Calculated properties

At the WC level, CrTiSiC3 (space group P3m1) (on the lattice of WTiSiC3) shows a magnetization M of 0.33 μB/atom.
According to PET-MAD-S 1.6 (machine-learned potential), AgCuIn2S4 (space group I-42m) has a volume of 22.8 Å³ per atom.
According to WC, WMo2SiN2 (space group P4mm) has a theoretical VBM–CBM gap of 0.00 eV.
According to r²SCAN+D3(BJ), PtS2Cl6 (space group P-1) (at 4 GPa) has a volume of 21.3 Å³ per atom.